Ge2MgRu2 in I4/mmm, No. 139 by MACE-MPA-0 (machine-learned potential) → lowest optical phonon at the zone centre (negative if imaginary) 85.54 cm⁻¹
Ni4InSn7 in Amm2 by r²SCAN → mean distance from Sn to its 15 nearest neighbours 3.173 Å
CsI2 in C2/m, No. 12 by HLE16 → calculated band gap 1.72 eV
BaPt3 in R-3m, No. 166, -1.5% uniaxial strain along [11-20] by r²SCAN → volume 24.4 Å³ per atom
Ba3Cl2IP3Sr3 in Cm, No. 8, -3.6% biaxial strain in the (001) plane by DFT-LDA → calculated smallest direct gap 1.179 eV
GeSe4Sr2 in P2_1/m, No. 11 by r²SCAN → density 4.646 g/cm³, mean distance to the nearest neighbour 2.573 Å, lattice constant a 7.051 Å, lattice constant b 7.045 Å, lattice constant c 8.521 Å, β of the conventional cell 107.8 °; vs measured: GeSe4Sr2 (orthorhombic, Ama2): density 4.66 g/cm³ (calculated from lattice parameters)
Ag2Al7 in P-31m, No. 162 by AM05 → volume 16.2 Å³ per atom
Al2BGa2Sb5 in R3m, No. 160 by HSE → volume 26.9 Å³ per atom
Zr2CN in Pnnm by HSEsol → volume 12.2 Å³ per atom
GeLa2Ru2Si in Imma, No. 74 by r²SCAN → formation energy -0.80 eV per atom
Cs4IrO4 in C2/m, No. 12 by GGA-PBEsol → calculated band gap 0.17 eV
BGa3N2P2 in Pm, No. 6 by N12 → formation energy -0.27 eV per atom
Ti2W in I4/mmm, +3% biaxial strain in the (001) plane by HISS (remark: without LO-TO splitting) → highest zone-center phonon 310 cm⁻¹
L12 MnNi3 in Pm-3m, No. 221 by WC → density of states within about 0.2 eV of the Fermi level 1.129 states/eV per atom, spin polarisation near the Fermi level 11.57 %, largest spin moment on one atom 3.083 μB; vs measured: ordered moment 3.2 μB (for Mn, ordered alloy)
BrClO4Pb2Sb2 in Amm2, No. 38, +1.6% uniaxial strain along [001] by BEEF-vdW → energy relative to the unstrained cell 0.446 meV/atom, uniaxial stress, positive in tension 0.567 GPa
AlAs4BGaIn in Pm, No. 6, on the lattice of InGaBAlP4 by rev-vdW-DF2 (remark: doubtful: the gap is so narrow that the bands may be crossed or inverted) → calculated band gap 0.12 eV
AgBr4CoCu in I-4, No. 82, +3% uniaxial strain along [110], other dimensions held by PBEsol+DMFT → largest lasting moment of a d shell in the paramagnet 2.902 μB, largest instantaneous moment of a d shell 2.922 μB
AgCuSn in R-3m, No. 166 by HSE → volume 19.6 Å³ per atom
AsBaCaF in P4/nmm, No. 129 by BEEF-vdW → volume 27.9 Å³ per atom
Ta2CrIr in P4/mmm, -2.4% biaxial strain in the (001) plane by r2SCAN-L → volume 15.3 Å³ per atom
δ-Pd2Al3 in P-3m1 by WC → formation energy -0.79 eV per atom
Ba4AsCl5 in Immm by PET-OMat-S (machine-learned potential) → bulk modulus 23 GPa
HO2PbV in P4/mmm, No. 123, on the lattice of BaVO2H by SOGGA → density of states within about 0.2 eV of the Fermi level 0.440 states/eV per atom, spin polarisation near the Fermi level 51.50 %, largest spin moment on one atom 1.520 μB
Au2BrI in P-42_1m, No. 113, -0.5% uniaxial strain along [110] by evGW0@r2SCAN → calculated smallest direct gap 2.690 eV